crystal; system; theory; remark; result
amorphous HfO2 film between (110)-oriented tungsten electrodes; model's 2 O atoms bonded to three W and one Hf in the amorphous HfO2 in a stack; PBEsol on r2SCAN geometries; "atoms' shifts narrowly missed their lab check; one small model of the interface; the stack has a lower, rebuilt form; the shift's zero is unsure by a few tenths of an eV"; "average initial-state O 1s chemical shift referenced to the mean peak position in amorphous HfO2 between 3 and 5.5 Å from the metal 1.26 eV; lowest O 1s binding energy shift in the initial-state approximation, relative to the average binding energy in amorphous HfO2 at 3–5.5 Å from the metal 1.13 eV; maximum initial-state O 1s binding energy minus the mean value in the amorphous HfO2 layer 3–5.5 Å from the metal 1.38 eV"
surface-bound CH4 on silicon-terminated CoSi2(111); -; detailed balance with unit sticking on rev-vdW-DF2; this method missed its lab check on binding energies; "log10(kd/s⁻¹) for desorption at 200 °C 11.1; log10(kd/s⁻¹) for desorption at 300 °C 11.1; log10(kd/s⁻¹) for desorption at 400 °C 11.1"
(0001) surface of fluorinated α-Al2O3, 15.3 F atoms/nm²; reaction AlCl2* + F* → Al vacancy + AlFCl2(g) at a top Al atom (originally bonded to 3 O and 3 F), surface area of 1.37 nm² per cell; HSE06-D3(BJ)//r2SCAN+rVV10; "not checked against measurements; a state may be metastable"; desorption energy (E_des) of the etch product 2.85 eV
Al0.75Sc0.25N in the flat-layer P6_3/mmc-type hexagonal structure (planarity imposed), 8.33% of cation sites occupied by Y; epitaxially strained to the (0001) plane of the wurtzite phase at 0% biaxial strain, single Al32Sc12Y4N48 SQS; GGA-PBEsol; not checked against measurements; energy relative to the wurtzite film 230.2 meV per formula unit
am-In2O3; "In atom (neighbours O at 2.08, 2.11, 2.14, 2.18 and 2.30 Å; nearest metal In at 3.21 Å; 2.23 Å from the defect) at an O vacancy (charge +1; the missing O was bonded to 4 In; nearest metals In at 1.9 Å, In at 2.2 Å, In at 2.2 Å, In at 2.7 Å and In at 4.0 Å)"; LAK on r2SCAN geometries; "a learned potential made the glass; it may ionize in a larger cell; this form is never the stable one in HSE06"; "s contribution to the local spin moment in the PAW sphere 0.001 electrons; p-projected spin density integrated over the atomic PAW sphere 0.000 electrons; spin-up minus spin-down d occupation in the atom's PAW sphere 0.004 electrons"
α-cristobalite SiO2(101) with 4.9 single silanols per nm²; "reaction O-SiMe3* + NH2 → O-SiMe2(CH2)* + NH3 (hydrogen abstraction by a radical; following O-H* + SiMe3(NMe2) → O-SiMe3* + HNMe2; the grafted Si is bonded to one O of the surface), 1.63 nm² cell"; ωB97M-V//r2SCAN+rVV10; "not checked against measurements; depends on whether the radical takes a hydrogen bond"; "activation barrier relative to the adsorbed state 0.82 eV; ETS relative to separated reactants 0.40 eV; Eb,rev referenced to the adsorbed products 0.87 eV"
low-density a-InGaZnO4 (ρ = 5.53 g/cm³); "O atom (bonded to 2 In and 2 Zn; 2.53 Å from the defect) at an O vacancy (charge 0; the missing O was bonded to 2 In and 2 Zn; nearest metals In at 1.6 Å, In at 1.9 Å, Zn at 2.4 Å, Zn at 3.1 Å and Ga at 3.6 Å)"; r²SCAN; "such values missed their lab check; a learned potential made the glass"; "¹⁷O QCC (C_Q) -1.47 MHz; asymmetry ηQ of the quadrupole coupling tensor 0.79"
surface-bound Ta(CO)2 on silicon-terminated TaSi2(10-12); -; rev-vdW-DF2; -; "shortest Ta–Si bond length between adsorbate and surface 2.55 Å; shortest Ta(adsorbate)–Ta(surface) bond length 3.17 Å; length of the longest Ta-C bond within the adsorbed species 2.12 Å; d(C–O) in the adsorbate 1.16 Å"